DFT results

According to r2SCAN, LiSb3O8 in P2_1/c has a static dielectric constant of 12.
At the r²SCAN+D3(BJ) level, SnSSe in Pm shows a volume of 25 Å³ per atom.
According to mBJ, the indium gallium phosphide InGa4P5 in Cm has a calculated band gap of 2.3 eV.
At the r2SCAN level, InPSTe2 in Imm2 (under an applied pressure of 2 GPa) shows a calculated band gap of 0.0 eV.
At the r2SCAN level, Mo3W3Si2 in R32 (+1% biaxial strain in the (0001) plane) shows a volume of 15 Å³ per atom.
According to MS-B86bl, Ta3Cu4 intermetallic in I4/mmm has a calculated band gap of 0.0 eV.
At the PBEsol level, Li4NCl in R-3m shows a lowest optical phonon at the zone centre (negative if imaginary) of 137.9 cm⁻¹, a mean electronic relative permittivity of 4.110 and a long-wavelength refractive index (mean over directions) of 2.027.
According to HSE06, SnCl2F in I4/mmm (under an applied pressure of 6 GPa) has a mean electron effective mass of 0.26 electron masses.
According to r2SCAN, SrGa2As2 in R-3m has a density of 5.119 g/cm³, a mean distance to the nearest neighbour of 2.617 Å, a lattice constant a of 4.061 Å, a lattice constant c of 25.68 Å and a mean distance from the Ga site to its 4 nearest neighbours of 2.515 Å. Measurements on SrGa2As2 (monoclinic, P2/m) find a density of 5.175 g/cm³ (200 K, X-ray density).
At the HSE06 level, Li2SnGeS4 in Cm (-0.5% biaxial strain in the (100) plane) (remark: doubtful) shows a hole mass (harmonic mean over directions) of 0.638 m_e.
At the PBEsol level, the niobium tungsten titanium carbide Nb3WTi2C6 in P-3m1 (remark: without LO-TO splitting) shows a highest zone-center phonon frequency of 687 cm⁻¹.
According to HSE06, La4PTe2Se in P2/m has a bulk modulus of 65 GPa.
According to r2SCAN, the strontium cadmium yttrium telluride SrCd2YTe4 in Imma (ordering with Imma symmetry, 46% of pairs unlike) has an energy relative to the P2/m order of 0.323 meV/atom.
At the HSE06 level, a sheet of CrTe2 shows a largest spin moment on one atom of 3.158 μB.
According to r²SCAN+rVV10, CSe2 (carbon diselenide) in R-3c has a calculated smallest direct gap of 2.410 eV.
According to HSE06, PbHg2S3 in Cc has an onset of strong absorption (10 per μm) of 2.308 eV, a reflectance at 589 nm of 29.78 %, a refractive index at 589 nm of 3.401, an extinction coefficient at 589 nm of 0.071, a refractive index at 193 nm of 1.835 and an extinction coefficient at 193 nm of 1.743.